| Crystal | System | Theory | Net spin on all the C atoms [electrons] | Net spin on all the F atoms [electrons] | Net spin on all the Si atoms [electrons] | Net spin on all the V atoms [electrons] |
|---|---|---|---|---|---|---|
| 4H-SiC | defect pair of substitutional vanadium on the silicon site and the fluorine interstitial, 4H polytype, charge state -2, S = 1, hexagonal Si site, approximately Cs symmetry | HSE | -0.01 | 0.03 | 0.11 | 1.87 |